{"compound": "cuprite Cu2O", "system": "Sn_Cu", "method": "G0W0 from r²SCAN + r²SCAN relaxation energies", "remark": "spin-orbit coupling matters here, and is left out; the carriers probably lie mostly on the host's atoms; not converged with the cell's size; not checked against measurements", "transition level above valence band (+1/0) [eV]": 1.09}
{"compound": "free-standing ML InSe containing one (O2)_Se center", "method": "hybrid DFT (HSE06)", "remark": "the defect holds the carrier little better than the perfect sheet does; such values missed their lab check", "transition level above valence band (+2/+1) [eV]": -0.46, "transition level below conduction band (+2/+1) [eV]": 2.72, "transition level relative to the vacuum level (+2/+1) [eV]": -6.89, "transition level above valence band (+1/0) [eV]": -0.19, "transition level below conduction band (+1/0) [eV]": 2.45, "transition level relative to the vacuum level (+1/0) [eV]": -6.62}
{"compound": "wurtzite AlN", "space_group": "P63mc", "system": "interstitial W", "method": "hybrid DFT (HSE06)", "remark": "a lower state may be missing; the guest may have taken a host atom's site; spin-orbit coupling matters here, and is left out; less sure for a partly filled d or f shell; the host's gap may be too narrow; this method missed its lab check", "transition level above valence band (+4/+3) [eV]": 1.07, "transition level below conduction band (+4/+3) [eV]": 4.53}
{"compound": "rutile SnO2", "system": "Cl_O", "method": "DD-RSH-CAM + a hydrogenic model with r²SCAN's band mass", "remark": "the host's gap may be too wide; this method missed its lab check", "transition level above valence band (+1/0) [eV]": 4.12, "transition level below conduction band (+1/0) [eV]": 0.03, "expt.": "SnO2 (rutile, P42/mnm): defect level below the conduction band = 0.12 eV (for Cl, donor)"}
{"compound": "monoclinic ordered In0.125Al0.875N", "space_group": "Cm", "system": "Sb_Al, ordered alloy, Wyckoff position 2a, coordinated by 4 N at an average distance of 1.91 Å", "method": "r²SCAN with HSE06 band edges", "remark": "a charge may not be stable; the host's gap may be too narrow", "transition level above valence band (0/-1) [eV]": 4.45, "transition level below conduction band (0/-1) [eV]": 0.08}
{"compound": "Nb on W's site in free-standing monolayer 2H-WS2", "method": "r²SCAN+rVV10", "remark": "such values missed their lab check", "transition level above valence band (0/-1) [eV]": 0.53, "transition level below conduction band (0/-1) [eV]": 1.44, "transition level relative to the vacuum level (0/-1) [eV]": -5.42}
{"compound": "β-Ga2O3", "system": "Cl_O, Wyckoff position 4i, 3-fold coordinated by Ga, average bond length 1.91 Å", "method": "HSE06 + a hydrogenic model with r²SCAN's band mass", "remark": "the host's gap may be too narrow; this method missed its lab check", "transition level above valence band (+1/0) [eV]": 4.19, "transition level below conduction band (+1/0) [eV]": 0.03}
{"compound": "wurtzite CdSe", "space_group": "P63mc", "system": "Ti_Cd", "method": "hybrid DFT (HSE06)", "remark": "spin-orbit coupling matters here, and is left out; less sure for a partly filled d or f shell; this method missed its lab check", "transition level above valence band (+2/+1) [eV]": 0.44, "transition level below conduction band (+2/+1) [eV]": 1.14, "transition level above valence band (+1/0) [eV]": 1.40, "transition level below conduction band (+1/0) [eV]": 0.19, "expt.": "CdSe (P63mc): defect level above the valence band = 1.69 eV (for Ti, donor (0/+), substitutional on cation site)"}
{"compound": "CaF2", "space_group": "Fm-3m", "system": "vacancy of Ca, in its lowest form at each charge", "method": "hybrid DFT (HSE06)", "remark": "not checked against measurements", "transition level above valence band (-1/-2) [eV]": 1.81}
{"compound": "Ti on Zr's site in free-standing monolayer 1T-ZrS2", "method": "r²SCAN+rVV10", "remark": "such values missed their lab check", "transition level above valence band (+2/0) [eV]": -0.29, "transition level below conduction band (+2/0) [eV]": 1.82, "transition level relative to the vacuum level (+2/0) [eV]": -7.09, "transition level above valence band (0/-1) [eV]": 1.54, "transition level below conduction band (0/-1) [eV]": -0.01, "transition level relative to the vacuum level (0/-1) [eV]": -5.25}
{"compound": "N occupying the oxygen site in amorphous 5:1:6 In-Ga-Zn oxide", "system": "O position, pre-defect bond distances (Å): 1.99 (Zn), 2.05 (In), 2.12 (Zn), 2.31 (In)", "method": "hybrid DFT (HSE06)", "remark": "a learned potential made the glass; not checked against measurements, and a related check on crystals missed; one site in one model", "transition level above valence band (+1/-1) [eV]": 1.64}
{"compound": "zircon-type HfSiO4", "system": "B_Si–v_O, lowest-energy structure taken separately for each charge", "method": "HSEsol", "remark": "not checked against measurements", "transition level above valence band (+2/+1) [eV]": 0.04, "pressure coefficient of the transition level's height above the valence band (+2/+1) [meV/GPa]": -20, "pressure coefficient of the transition level's depth below the conduction band (+2/+1) [meV/GPa]": 42}